chlorinated (-111)-oriented slab of monoclinic HfO2 with 9.2 × 10¹⁴ chlorine atoms per cm², ligand transfer Cl* + SiI(CH3)3 → I* + SiCl(CH3)3, which hands I to a top Hf atom (originally bonded to 4 O and 3 Cl), lateral cell area of 1.31 nm² / rev-vdW-DF2//r²SCAN+rVV10 (remark: not checked against measurements; a far lower form of the product probably exists; includes the strain of a crowded layer) / reaction energy ΔE = E(separated products) − E(separated reactants): 0.14 eV / reaction energy to the adsorbed products, referenced to the separated reactants, excluding desorption: 1.61 eV
surface reaction N2H4* → NH2NH* + H* on the (211) face of rhodium at an initial methylcyclopentadienyl (MeCp) coverage of 1.7 nm⁻², simulation cell of 1.78 nm² in the surface plane / RPBE//rev-vdW-DF2 (remark: not checked against measurements; the layer has a lower arrangement that the search missed) / reaction energy with each species adsorbed separately: -0.43 eV
isolated slab with 3 metal-atom layers built from bulk ferroelectric Pca21 Hf0.5Zr0.5O2 in the (100) orientation, polar axis along c, alternating Hf and Zr planes, clean surfaces / one-shot HSE06 on r²SCAN+rVV10 orbitals and geometries (remark: this method missed its lab check; it may have no barrier to the lower form; only metastable; the k-mesh can miss a band edge) / ionization energy from the bulk VBM at the positive polar surface: 8.43 eV / bulk-referenced ionization potential of the negatively polarized surface: 8.56 eV
a-In-Ga-O (cation ratio In:Ga = 3:1), In atom (bonded to 6 O at 2.12 to 2.26 Å), quenched structure 8, no defects / r²SCAN (remark: such values missed their lab check, which had only other elements; a learned potential made the glass) / ¹¹⁵In C_Q: 157 MHz / ηQ: 0.68
a-In-Ga-O (cation ratio In:Ga = 1:2), Ga atom (bonded to 5 O; 3.10 Å from the defect) at interstitial H (charge +1; as a hydroxyl; nearest metals Ga at 2.6 Å, Ga at 2.6 Å, Ga at 2.7 Å, Ga at 3.1 Å and In at 3.3 Å) / r²SCAN (remark: not checked against measurements; a learned potential made the glass; includes a lasting rearrangement of the glass; without the cell's charged background, about 0.2 eV higher per unit of positive charge; with the core hole its sign may differ) / initial-state chemical shift of the Ga 1s binding energy from its mean in the defect-free film: 0.20 eV / initial-state contribution to the Ga 1s binding energy shift, referenced to the same atom with no defect present: 0.17 eV
HF/H3PO4 cleavage of the Si-O bond in Si(OH)F2-OH in water, 3 more waters included explicitly, 1 mol dm⁻³ etchant with its components already associated, proceeds associatively / r²SCAN-D4/SMD//B3LYP-D4 (remark: this method missed its lab check) / ΔG‡ at 25 °C (maximum rise in G from the reactants or any prior minimum): 25.4 kJ/mol / base-10 logarithm of the per-bond Eyring rate in s⁻¹ at 25 °C and a pre-associated etchant concentration of 1 mol L⁻¹: 8.3
the gas-phase dissociative ionization e⁻ + GaCl2(NMe2) → GaCl2 + NMe2⁺ (rearranged) + 2 e⁻ / CCSD(T)//ωB97X-D3(BJ) (remark: not checked against measurements) / thermochemical reaction threshold ΔE(0 K): 9.07 eV
a-Ga-Zn-O (cation ratio Ga:Zn = 1:1), Zn atom (with a share of the trapped electrons; neighbours O at 1.97, 1.99 and 2.05 Å; nearest metal Ga at 2.34 Å; 2.59 Å from the defect) at interstitial H (charge -1; as a hydroxyl; nearest metals Zn at 2.5 Å, Zn at 2.6 Å, Zn at 3.0 Å, Ga at 3.0 Å and Zn at 3.2 Å) / r²SCAN (remark: a learned potential made the glass; metals trap two of the electrons) / increase in s-electron count within the atomic sphere relative to the same atom without the defect: 0.10
the aqueous cleavage of the Zr-O bond of Zr(OH)3-OZr(OH)3 (a cluster model of ZrO2) by F⁻, 6 further explicit waters, etchant at 1 mol/L, a path on which the metal first binds the new group / ωB97M-V/SMD//B3LYP-D4 (remark: this method missed its lab check; the change with temperature is unreliable; the metal has fewer neighbors than in many solids, so may react far more easily than its film; the metal may hold too few waters; ωB97M-V's barriers on metals are below measured ones; forms with a further bridge, which can be much lower, were left out) / ΔG‡ at 80 °C (maximum rise in G from the reactants or any prior minimum): 55.4 kJ/mol / lg(k/s⁻¹) per bond from Eyring theory at 80 °C and c(etchant) = 1 mol/L: 4.7
N vacancy near the interface of SiO2 deposited on the polar faces of Al0.25Ga0.75N, 5.8 Å into the Al0.25Ga0.75N from interface 2 (N-face (000-1) Al0.25Ga0.75N against SiO2), site bonded to 2 Al + 2 Ga / HSE06 (remark: one site in one model) / spin-only total magnetic moment of the supercell, charge state +1: 0.00 Bohr magnetons / shortest Ga···Ga separation across the vacancy, charge state +1: 3.03 Å
wurtzite gallium nitride, vacancy-Sc pair (Vac_Ga–Sc_Ga), most stable configuration of each charge state / DD-r²SCAN (remark: not checked against measurements) / V_rel (q = -2, EF = VBM): 8.6 Å³ / relaxation volume for q = -2, EF at the CBM: -3.4 Å³ / biaxial strain coefficient of the formation energy ((001) plane, tensile strain positive) in charge state -2, Fermi energy at the valence-band maximum: -202 meV/% / strain derivative of the defect formation energy for uniaxial stress along [100] (tensile strain positive), charge state -2, EF at the VBM, minimum over defect orientations: -81 meV/% / strain coefficient of the formation energy (tension positive) for uniaxial loading along [100] with free lateral relaxation, most positive over orientations, charge -2, Fermi level at EV: -59 meV/%
the reaction CH3O* → HCHO* + H* on Al/Ru-terminated RuAl(110) / r²SCAN+rVV10//rev-vdW-DF2 (remark: the same calculation in rev-vdW-DF2 missed its lab check; the slab's lower magnetic state isn't used) / forward activation barrier from the adsorbed reactant: 0.56 eV
α-cristobalite SiO2(101) with 4.9 single silanols per nm², band of the bend of OH bonded to Si (mixed with the motion of the slab's own bonds; Si-O stretch of OH bonded to Si; the lower in wavenumber of 2 such; 2 modes per cell) at the reacting site after the step O-HfCl3* + HCOOH → O-HfCl2(O2CH)* + HCl (earlier: HfCl4 binds at O-H and loses Cl as HCl), 1.6 nm² cell / GGA-PBEsol (remark: not checked against measurements; another conformer than in r2SCAN+rVV10; the product may have lower forms; less sure, as it couples to atoms that were held) / infrared band strength per cell for out-of-plane polarisation: 120 km/mol
HfSiO4 (I41/amd), Ti on Hf's site next to a vacancy of O, charge -1, spin 1/2, about Cs symmetry, nucleus: Ti with 7 O at 2.11 to 2.27 Å, part of the defect and with the most spin / PBEsol on HSE06 geometries (remark: not checked against measurements) / ⁴⁷Ti quadrupolar coupling constant: 54.4 MHz
clean Mo(110), band of the umbrella of CH3 bonded to three Mo (one mode per cell) at the reacting site after the step Pt(MeCp)Me3 → Pt(MeCp)Me2* + Me*, lateral cell size 1.1 nm² / r²SCAN+rVV10 (remark: such values missed their lab check in r2SCAN+rVV10; other bonds also changed, which the equation doesn't show; the product may have lower forms) / ν̃_harm: 1292 1/cm / harmonic frequency with H replaced by D: 961 1/cm
a single Ti adatom at a close-packed step of Ag(100) / RPBE (remark: the adatom is metastable, as it's lower once it enters or rearranges the surface) / E(step foot) − E(terrace): -0.400 eV